Task: estimate the r2SCAN meta-GGA result for SrCu2ThS4 (space group P2/m).
Answer: high-frequency dielectric constant ε_∞ (r2SCAN) 6.07

Q: What does r2SCAN+rVV10 give for Na4LiF5 (space group I4/m, no. 87)?
A: The volume is 11.2 A^3/atom.

Q: What does HSE06 hybrid DFT give for Mg3ZnTe4 (space group I-42m, no. 121)?
A: The calculated E_g^dir is 2.94 eV and the calculated fundamental gap including spin–orbit effects is 2.65 eV.

Task: estimate the r2SCAN meta-GGA result for a Sr3YScO6(11-20) slab (space group R-3c, no. 167).
Answer: surface energy γ 0.94 J m-2

Task: estimate the DFT (PBEsol) result for MgCd2BeTe4 (space group I-4, no. 82).
Answer: density 5.25 g cm⁻³ and decomposition energy (negative if stable) 24 meV atom⁻¹

Task: estimate the r2SCAN meta-GGA result for CuUVO6 (space group P21/c, no. 14).
Answer: density 5.00 g cm⁻³, decomposition energy (negative if stable) 43 meV atom⁻¹ and cohesion energy 5.94 eV atom⁻¹

Q: What does r2SCAN meta-GGA give for a Bi2O5(3 1 1) slab (space group C2/c, no. 15)?
A: The surface energy γ is 0.42 J m-2.

Task: estimate the r2SCAN meta-GGA result for Ta2Mo16H3Te24 (space group P-1, no. 2).
Answer: formation energy from the elements -0.30 eV atom⁻¹

Task: estimate the r2SCAN meta-GGA result for the (100) surface of Al(SO4)F (space group P-1).
Answer: surface energy γ 0.64 J m-2

Task: estimate the r2SCAN meta-GGA result for a V8O15(1 -1 0) slab (space group P-1, no. 2).
Answer: work function 5.63 eV

Q: What does HSE06 hybrid DFT give for La8Gd8Al16O47 (space group Pm)?
A: The calculated fundamental gap including spin–orbit effects is 2.24 eV.

Task: estimate the r2SCAN meta-GGA result for Li2MgZn4TiS8 (space group P-4).
Answer: net spin moment 0.00 Bohr magnetons per atom